First-principles data

When wurtzite-type GaN with scandium substituted on 16.7% of the cation sites ((0001)-oriented film at -3% epitaxial strain, biaxial, one Ga₄₀Sc₈N₄₈ special quasirandom structure, uniform switching through the hexagonal layered (h-BN-type) phase) is calculated with GGA-PBEsol (remark: not checked against measurements), the ferroelectric switching barrier is 570.2 meV per formula unit and the E_reversed − E_initial (dopants fixed in place) is 0.6 meV per formula unit. We ran r2SCAN+rVV10 on wurtzite-type Al₀.₆₇Sc₀.₃₃N with boron substituted on 16.7% of the cation sites ((0001)-oriented film at -2% epitaxial strain, biaxial, one Al₂₄Sc₁₆B₈N₄₈ special quasirandom structure, uniform switching through the hexagonal layered (h-BN-type) phase) (remark: not checked against measurements) and found that its ferroelectric switching barrier is 291.6 meV per formula unit and its E_reversed − E_initial (dopants fixed in place) is 24.5 meV per formula unit. When wurtzite-type GaN with scandium substituted on 8.33% of the cation sites ((0001)-oriented film at -2% epitaxial strain, biaxial, one Ga₄₄Sc₄N₄₈ special quasirandom structure, uniform switching through the hexagonal layered (h-BN-type) phase) is calculated with HSE06 on r2SCAN+rVV10 geometries (remark: not checked against measurements), the ferroelectric switching barrier is 613.3 meV per formula unit. When wurtzite-type Al₀.₆₇Sc₀.₃₃N with gadolinium substituted on 2.08% of the cation sites (stress-free, single Al₃₁Sc₁₆GdN₄₈ special quasirandom structure, lowest-barrier path found without constraints for polarization reversal in 48 formula units) is calculated with HSE06 on r2SCAN+rVV10 geometries (remark: not checked against measurements), the ferroelectric switching barrier is 61.2 meV per formula unit. When Hf₀.₅Zr₀.₅O₂ (Pca2₁) doped with Ce at 6.25% of the cation sublattice ((001) film, -1% biaxial strain, Hf₁₅Zr₁₅Ce₂O₆₄ SQS cell, homogeneous polarization switching via Pbcm with O crossing the cation planes) is calculated with GGA-PBEsol (remark: not checked against measurements), the ferroelectric switching barrier is 143.9 meV per formula unit, the E_reversed − E_initial (dopants fixed in place) is -0.1 meV per formula unit and the Psp (half the switching charge along c) is 68.3 μC/cm2. We ran GGA-PBEsol on wurtzite-type AlN with scandium substituted on 33.3% of the cation sites ((0001)-oriented film at +2% epitaxial strain, biaxial, one Al₃₂Sc₁₆N₄₈ special quasirandom structure, uniform switching through the hexagonal layered (h-BN-type) phase) (remark: not checked against measurements) and found that its ferroelectric switching barrier is 76.2 meV per formula unit and its E_reversed − E_initial (dopants fixed in place) is 1.3 meV per formula unit. We ran r2SCAN+rVV10 on vacancy-compensated Ba-doped Pca2₁ HfO₂, Ba on 3.12% of cation sites and vacancies on 1.56% of O sites ((111) film, -3% biaxial strain, Hf₃₁BaO₆₃ SQS cell, homogeneous polarization switching via Pbcm with O crossing the cation planes) (remark: not checked against measurements) and found that its ferroelectric switching barrier is 123.6 meV per formula unit, its E_reversed − E_initial (dopants fixed in place) is -9.6 meV per formula unit, its Psp (half the switching charge along c) is 61.5 μC/cm2 and its out-of-plane Ps is 37.0 μC/cm2. When polar orthorhombic (Pca21) HfO2 with Nb on 12.5% of the cation sites and N on 6.25% of the anion sites (stress-free, one quasi-random Hf28Nb4O60N4 cell, uniform polarization reversal with oxygen crossing the cation planes, through Pbcm) is calculated with r2SCAN+rVV10 (remark: not checked against measurements), the ferroelectric switching barrier is 150.9 meV per formula unit, the E_reversed − E_initial (dopants fixed in place) is 11.6 meV per formula unit and the Psp (half the switching charge along c) is 67.5 μC/cm2. When polar orthorhombic (Pca21) HfO2 with Zr on 75% of the cation sites (stress-free, one quasi-random Zr24Hf8O64 cell, uniform polarization reversal with the polar and spacer layers swapping roles) is calculated with HSE06 on r2SCAN+rVV10 geometries (remark: not checked against measurements; may be too low, as this method's own top may lie elsewhere; another path to the same state is lower), the ferroelectric switching barrier is 51.4 meV per formula unit. We ran HSE06 on r2SCAN+rVV10 geometries on Pca2_1 Hf₀.₅Zr₀.₅O₂:(La,Ti) with 6.25% La and 3.12% Ti on the cation sublattice and 1.56% charge-compensating V_O on the O sublattice (fully relaxed, one Zr₁₅Hf₁₄La₂TiO₆₃ SQS, uniform shift-across (SA) switching path through Pbcm, O passing through the cation planes) (remark: not checked against measurements) and found that its ferroelectric switching barrier is 159.6 meV per formula unit. We ran r2SCAN+rVV10 on wurtzite AlN with Lu on 8.33% of the cation sites (stress-free, one quasi-random Al44Lu4N48 cell, lowest unconstrained path found for polarization reversal in 48 formula units) (remark: not checked against measurements) and found that its ferroelectric switching barrier is 77.2 meV per formula unit. We ran r²SCAN on wurtzite GaN with Be on 8.33% of the cation sites and O on 8.33% of the anion sites (stress-free, single Ga₄₄Be₄N₄₄O₄ special quasirandom structure, lowest-barrier path found without constraints for polarization reversal in 48 formula units) (remark: not checked against measurements) and found that its ferroelectric switching barrier is 109.3 meV per formula unit. When Hf₀.₅Zr₀.₅O₂ (Pca2₁) doped with Ge at 6.25% of the cation sublattice ((001) film, equibiaxial strain -2%, one SQS realization (Hf₁₅Zr₁₅Ge₂O₆₄), lowest unconstrained path found for polarization switching in 32 f.u.) is calculated with r2SCAN+rVV10 (remark: not checked against measurements), the ferroelectric switching barrier is 19.7 meV per formula unit. When wurtzite-type AlN with indium substituted on 33.3% of the cation sites ((0001) film, equibiaxial strain +2%, one SQS realization (Al₃₂In₁₆N₄₈), lowest unconstrained path found for polarization switching in 48 f.u.) is calculated with HSE06 on r2SCAN+rVV10 geometries (remark: not checked against measurements), the ferroelectric switching barrier is 83.3 meV per formula unit. When wurtzite Al0.75Sc0.25N with Y on 8.33% of the cation sites ((0001) film at 0% biaxial strain, one quasi-random Al32Sc12Y4N48 cell, lowest unconstrained path found for polarization reversal in 48 formula units) is calculated with GGA-PBEsol (remark: not checked against measurements), the ferroelectric switching barrier is 62.0 meV per formula unit. When wurtzite-type Zn₀.₆₇Mg₀.₃₃O with beryllium substituted on 16.7% of the cation sites (stress-free, single Zn₂₄Mg₁₆Be₈O₄₈ special quasirandom structure, lowest-barrier path found without constraints for polarization reversal in 48 formula units) is calculated with r2SCAN+rVV10 (remark: not checked against measurements), the ferroelectric switching barrier is 45.7 meV per formula unit. We ran r2SCAN+rVV10 on HfO₂ (Pca2₁) doped with Ti at 25% of the cation sublattice (zero stress, single Hf₂₄Ti₈O₆₄ SQS cell, homogeneous polarization switching with polar and spacer layers interchanged) (remark: not checked against measurements) and found that its ferroelectric switching barrier is 17.9 meV per formula unit, its E_reversed − E_initial (dopants fixed in place) is -11.2 meV per formula unit and its Psp (half the switching charge along c) is 46.4 μC/cm2. When polar orthorhombic (Pca21) Hf0.5Zr0.5O2 with Al on 6.25% of the cation sites, Ga on 6.25% of the cation sites and compensating vacancies on 3.12% of the O sites (stress-free, one quasi-random Hf14Zr14Al2Ga2O62 cell, lowest unconstrained path found for polarization reversal in 32 formula units) is calculated with DFT-LDA (remark: not checked against measurements; the polar phase is strongly distorted), the ferroelectric switching barrier is 65.1 meV per formula unit. When wurtzite-type ZnO with beryllium substituted on 16.7% of the cation sites (stress-free, single Zn₄₀Be₈O₄₈ special quasirandom structure, lowest-barrier path found without constraints for polarization reversal in 48 formula units) is calculated with r²SCAN (remark: not checked against measurements), the ferroelectric switching barrier is 52.1 meV per formula unit. We ran r2SCAN+rVV10 on vacancy-compensated Al-doped Pca2₁ HfO₂ (Al on 12.5% of cation sites, vacancies on 3.12% of O sites) with the dopants filling adjacent cation planes normal to b in turn (mechanically free, Hf₂₈Al₄O₆₂ cell, lowest of the unconstrained pathways found for reversing the polarization of 32 formula units) (remark: not checked against measurements) and found that its ferroelectric switching barrier is 23.0 meV per formula unit. We ran HSE06 on r2SCAN+rVV10 geometries on vacancy-compensated Sr-doped Pca2₁ HfO₂, Sr on 3.12% of cation sites and vacancies on 1.56% of O sites ((001) film, equibiaxial strain -3%, one SQS realization (Hf₃₁SrO₆₃), lowest unconstrained path found for polarization switching in 32 f.u.) (remark: not checked against measurements; the path passes a structure below both polar states) and found that its ferroelectric switching barrier is 31.5 meV per formula unit. When polar orthorhombic (Pca21) ZrO2 with Fe on 12.5% of the cation sites and compensating vacancies on 3.12% of the O sites (stress-free, one quasi-random Zr28Fe4O62 cell, uniform polarization reversal with the polar and spacer layers swapping roles) is calculated with r²SCAN (remark: not checked against measurements), the ferroelectric switching barrier is 58.4 meV per formula unit, the E_reversed − E_initial (dopants fixed in place) is 48.5 meV per formula unit and the Psp (half the switching charge along c) is 40.5 μC/cm2. We ran r2SCAN+rVV10 on the polar o-phase of Hf₀.₅Zr₀.₅O₂ (Pca2₁) (zero stress, single Hf₁₆Zr₁₆O₆₄ SQS cell, homogeneous polarization switching with polar and spacer layers interchanged) (remark: not checked against measurements; another path to the same state is lower) and found that its ferroelectric switching barrier is 98.3 meV per formula unit. When polar Pca2₁ Hf₀.₅Zr₀.₅O₂ with cation-site fractions of 6.25% Gd and 6.25% Ta (zero stress, single Hf₁₄Zr₁₄Gd₂Ta₂O₆₄ SQS cell, homogeneous polarization switching with polar and spacer layers interchanged) is calculated with r²SCAN (remark: not checked against measurements; another path to the same state is lower), the ferroelectric switching barrier is 56.3 meV per formula unit.